Computed values

r2SCAN+rVV10 shifted to the HSE06 gap run on Cs3PbGe2Br9 in P-3m1 finished: refractive index at long wavelengths = 2.41, electronic permittivity = 5.79, refractive index at 589 nm = 2.73, birefringence at long wavelengths = 0.004, birefringence at 589 nm = 0.004, onset of direct absorption at 1 per μm = 1.31 eV
r2SCAN shifted to the HSE06 gap run on O12Sc6Tc in R-3, No. 148 finished: refractive index at long wavelengths = 2.29, electronic permittivity = 5.23, refractive index at 589 nm = 2.38, birefringence at long wavelengths = 0.038, birefringence at 589 nm = 0.018, onset of direct absorption at 1 per μm = 1.80 eV
r2SCAN shifted to the HSE06 gap+SOC run on B2PbS4 in Cccm, No. 66 finished: refractive index at long wavelengths = 2.65, electronic permittivity = 7.02, refractive index at 589 nm = 2.90, birefringence at long wavelengths = 0.099, birefringence at 589 nm = 0.182, onset of direct absorption at 1 per μm = 2.79 eV
r2SCAN+U+rVV10 shifted to the HSE06 gap run on H2I2Ni in C2/m, No. 12 finished: refractive index at long wavelengths = 2.12, electronic permittivity = 4.48, refractive index at 589 nm = 2.27, birefringence at long wavelengths = 0.186, birefringence at 589 nm = 0.282, onset of direct absorption at 1 per μm = 2.74 eV
r2SCAN+rVV10 shifted to the HSE06 gap run on K2NiS4V in Fddd, No. 70 finished: refractive index at long wavelengths = 2.40, electronic permittivity = 5.74, refractive index at 589 nm = 2.30, birefringence at long wavelengths = 0.382, birefringence at 589 nm = 1.508, onset of direct absorption at 1 per μm = 2.03 eV
r2SCAN shifted to the HSE06 gap run on AcClO in P4/nmm, No. 129 finished: refractive index at long wavelengths = 1.92, electronic permittivity = 3.69, refractive index at 589 nm = 1.95, birefringence at long wavelengths = 0.015, birefringence at 589 nm = 0.016, Abbe number = 49
r2SCAN shifted to the HSE06 gap run on CuHg2BS4 in I-4 finished: refractive index at long wavelengths = 2.90, electronic permittivity = 8.43, refractive index at 589 nm = 3.25, birefringence at long wavelengths = 0.229, birefringence at 589 nm = 0.386, onset of direct absorption at 1 per μm = 1.27 eV
r2SCAN+rVV10 shifted to the HSE06 gap run on C20H18Cl4N8Pd2 in P-1, No. 2 finished: refractive index at long wavelengths = 1.81, electronic permittivity = 3.29, refractive index at 589 nm = 1.86, birefringence at long wavelengths = 0.231, birefringence at 589 nm = 0.252, Abbe number = 28
r2SCAN+rVV10 shifted to the HSE06 gap run on C14H12N2O2 in Pc, No. 7 finished: refractive index at long wavelengths = 1.90, electronic permittivity = 3.61, refractive index at 589 nm = 2.04, birefringence at long wavelengths = 0.311, birefringence at 589 nm = 0.412, Abbe number = 6.6
r2SCAN shifted to the HSE06 gap run on KLiPbF4 in P21/m finished: refractive index at long wavelengths = 1.59, electronic permittivity = 2.54, refractive index at 589 nm = 1.61, birefringence at long wavelengths = 0.027, birefringence at 589 nm = 0.028, Abbe number = 39
r2SCAN+rVV10 shifted to the HSE06 gap run on C24H22N8O8Zn in P-1, No. 2 finished: refractive index at long wavelengths = 1.89, electronic permittivity = 3.55, refractive index at 589 nm = 1.99, birefringence at long wavelengths = 0.585, birefringence at 589 nm = 0.763, Abbe number = 9.1
r2SCAN+rVV10 shifted to the HSE06 gap run on CH5ClN6 in P21/c, No. 14 finished: refractive index at long wavelengths = 1.68, electronic permittivity = 2.83, refractive index at 589 nm = 1.70, birefringence at long wavelengths = 0.122, birefringence at 589 nm = 0.126, Abbe number = 44
r2SCAN shifted to the HSE06 gap run on O8PbS2Zn in R-3, No. 148 finished: refractive index at long wavelengths = 1.82, electronic permittivity = 3.30, refractive index at 589 nm = 1.84, birefringence at long wavelengths = 0.029, birefringence at 589 nm = 0.030, Abbe number = 52
r2SCAN shifted to the HSE06 gap run on monoclinic Nb12O33W finished: refractive index at long wavelengths = 2.18, electronic permittivity = 4.77, refractive index at 589 nm = 2.26, birefringence at long wavelengths = 0.053, birefringence at 589 nm = 0.059, Abbe number = 21
r2SCAN+rVV10 shifted to the HSE06 gap run on At3Cl3Zr2 in Amm2, No. 38 finished: refractive index at long wavelengths = 3.20, electronic permittivity = 10.3, birefringence at long wavelengths = 2.383, birefringence at 589 nm = 1.792, onset of direct absorption at 1 per μm = 0.81 eV, calculated onset above band gap = 0.09 eV
r2SCAN+U+rVV10 shifted to the HSE06 gap run on FrCrBr3 in C2/m finished: refractive index at long wavelengths = 1.85, electronic permittivity = 3.41, refractive index at 589 nm = 1.89, birefringence at long wavelengths = 0.036, birefringence at 589 nm = 0.038, onset of direct absorption at 1 per μm = 2.82 eV
r2SCAN+rVV10 shifted to the HSE06 gap run on I2PbSbY in P3m1, No. 156 finished: refractive index at long wavelengths = 2.93, electronic permittivity = 8.56, refractive index at 589 nm = 3.44, birefringence at long wavelengths = 0.059, birefringence at 589 nm = 0.197, onset of direct absorption at 1 per μm = 2.54 eV
r2SCAN+rVV10 shifted to the HSE06 gap run on ordered RaTe0.75Se0.25 in Cmmm, No. 65 finished: refractive index at long wavelengths = 2.26, electronic permittivity = 5.12, refractive index at 589 nm = 2.44, birefringence at long wavelengths = 0.002, birefringence at 589 nm = 0.002, onset of direct absorption at 1 per μm = 2.80 eV
r2SCAN shifted to the HSE06 gap run on N2SeTh2 in P63/mmc, No. 194 finished: refractive index at long wavelengths = 2.64, electronic permittivity = 6.97, refractive index at 589 nm = 2.79, birefringence at long wavelengths = 0.039, birefringence at 589 nm = 0.048, onset of direct absorption at 1 per μm = 2.92 eV
r2SCAN+U+rVV10 shifted to the HSE06 gap run on Br5MnPbTl in C2/c, No. 15 finished: refractive index at long wavelengths = 2.01, electronic permittivity = 4.04, refractive index at 589 nm = 2.09, birefringence at long wavelengths = 0.053, birefringence at 589 nm = 0.060, Abbe number = 18
r2SCAN+rVV10 shifted to the HSE06 gap run on BrFINp in R3m, No. 160 finished: refractive index at long wavelengths = 2.01, electronic permittivity = 4.04, refractive index at 589 nm = 2.07, birefringence at long wavelengths = 0.006, birefringence at 589 nm = 0.001, Abbe number = 21
r2SCAN+rVV10 shifted to the HSE06 gap run on KTl2VSe4 in I-42m finished: refractive index at long wavelengths = 2.78, electronic permittivity = 7.72, refractive index at 589 nm = 3.36, birefringence at long wavelengths = 0.362, birefringence at 589 nm = 0.705, onset of direct absorption at 1 per μm = 2.22 eV
r2SCAN+U shifted to the HSE06 gap run on CaMn3O24Sr7Ti5 in Cm, No. 8 finished: refractive index at long wavelengths = 2.33, electronic permittivity = 5.44, refractive index at 589 nm = 2.50, birefringence at long wavelengths = 0.036, birefringence at 589 nm = 0.087, onset of direct absorption at 1 per μm = 2.49 eV
r2SCAN+rVV10 shifted to the HSE06 gap run on Br6GeSmTl in P312, No. 149 finished: refractive index at long wavelengths = 2.07, electronic permittivity = 4.29, refractive index at 589 nm = 2.17, birefringence at long wavelengths = 0.032, birefringence at 589 nm = 0.042, Abbe number = 15
r2SCAN+U shifted to the HSE06 gap run on Ni2O6ScTa in R3, No. 146 finished: refractive index at long wavelengths = 2.09, electronic permittivity = 4.38, refractive index at 589 nm = 2.14, birefringence at long wavelengths = 0.036, birefringence at 589 nm = 0.037, Abbe number = 32
r2SCAN+U shifted to the HSE06 gap run on Fe3NbV2(PO4)6 in R3 finished: refractive index at long wavelengths = 1.90, electronic permittivity = 3.59, refractive index at 589 nm = 1.75, birefringence at long wavelengths = 0.205, birefringence at 589 nm = 0.378, onset of direct absorption at 1 per μm = 1.76 eV
r2SCAN+U shifted to the HSE06 gap run on Ba2CuMnAl2F14 in C2/c finished: refractive index at long wavelengths = 1.48, electronic permittivity = 2.18, refractive index at 589 nm = 1.49, birefringence at long wavelengths = 0.028, birefringence at 589 nm = 0.033, Abbe number = 89
r2SCAN shifted to the HSE06 gap+SOC run on AtCl4K5 in R-3m, No. 166 finished: refractive index at long wavelengths = 1.64, electronic permittivity = 2.69, refractive index at 589 nm = 1.67, birefringence at long wavelengths = 0.006, birefringence at 589 nm = 0.005, Abbe number = 26
r2SCAN shifted to the HSE06 gap run on Sr2TiSnO6 in C2/m finished: refractive index at long wavelengths = 2.04, electronic permittivity = 4.15, refractive index at 589 nm = 2.09, birefringence at long wavelengths = 0.013, birefringence at 589 nm = 0.013, Abbe number = 29
r2SCAN+rVV10 shifted to the HSE06 gap run on C20H28CuN10O8 in P-1, No. 2 finished: refractive index at long wavelengths = 1.64, electronic permittivity = 2.70, refractive index at 589 nm = 1.66, birefringence at long wavelengths = 0.125, birefringence at 589 nm = 0.132, Abbe number = 48
r2SCAN+U shifted to the HSE06 gap run on Li4MnO6Sb in C2, No. 5 finished: refractive index at long wavelengths = 1.88, electronic permittivity = 3.52, refractive index at 589 nm = 1.92, birefringence at long wavelengths = 0.133, birefringence at 589 nm = 0.151, Abbe number = 26
r2SCAN+rVV10 shifted to the HSE06 gap run on KAgScBr6 in C2 finished: refractive index at long wavelengths = 2.14, electronic permittivity = 4.56, refractive index at 589 nm = 1.81, birefringence at long wavelengths = 0.441, birefringence at 589 nm = 0.488, onset of direct absorption at 1 per μm = 1.24 eV